First-principles data

hybrid DFT (HSE06) gives SrHN [No. 62] (remark: doubtful: it relaxed to a cell whose proportions differ from the given one's by over 8%) an E_form of -0.7 eV atom⁻¹.
PET-MAD-S 1.6 (machine-learned potential) gives LaRb₂CsF₆ [No. 12] an E_form of -3.5 eV atom⁻¹.
DFT (r2SCAN) gives HgGeSe [P3m1] (remark: doubtful: it includes the strain energy of another functional's geometry) an E_form of -0.1 eV atom⁻¹.
DFT (r2SCAN) gives MgAl2Te4 [Ama2] an E_form of -0.7 eV atom⁻¹.